| crystal | system | method | remark | ¹⁷O NMR quadrupolar coupling parameter C_Q [MHz] |
|---|---|---|---|---|
| InGaZnO4 in the amorphous phase | O atom (bonded to 1 In, 2 Ga and 1 Zn; to 1 In, 1 Ga and 1 Zn without the defect; 2.64 Å from the defect) at interstitial H (charge -1; as H on metal; nearest metals Ga at 1.5 Å, Zn at 2.3 Å, Ga at 2.5 Å, Ga at 2.9 Å and Zn at 3.0 Å) | LAK on r2SCAN geometries | such values missed their lab check; a learned potential made the glass; the structure isn't a minimum in HSE06; usually not the lowest form at this charge | -0.88 |